Compound  Space group  System  Theory  Remark  Result
pseudobrookite ferric titanate  -  -  PBE  not the ground state; doubtful  density of states within about 0.4 eV of the Fermi energy 0.299 states/eV per atom
NiPd3AgCuIn2  Pm  -  r2SCAN  -  density of states within about 0.4 eV of the Fermi energy 0.426 states/eV per atom; mixing energy relative to Ni4AgCuIn2 and Pd4AgCuIn2 in the Pm structure 14.62 meV/atom
Ni4GeSi3  Pmm2  As substituting for Si (next to 6 Ni and 4 Si), 8.33% As  LAK  -  density of states within about 0.4 eV of the Fermi energy 0.327 states/eV per atom
ordered GaP0.5Sb0.5  P3m1, No. 156  -  LDA  -  density of states within about 0.4 eV of the Fermi energy 0.082 states/eV per atom
Ti3CN2  P-3m1, No. 164  neutral N vacancy defect (VN), calculated in a cell of 24 atoms  revPBE  -  density of states within about 0.4 eV of the Fermi energy 0.378 states/eV per atom
TiNbO4  P-421m  -  LDA  -  density of states within about 0.4 eV of the Fermi energy 0.509 states/eV per atom
ordered W0.5Mo0.5N  P3m1, No. 156  substitutional Ti impurity at the W site (TiW) (site 2 of 2), sublattice concentration 1/8  PBEsol  -  density of states within about 0.4 eV of the Fermi energy 0.423 states/eV per atom
Cu3Pt  Pm-3m, No. 221  -  PBE  -  density of states within about 0.4 eV of the Fermi energy 0.407 states/eV per atom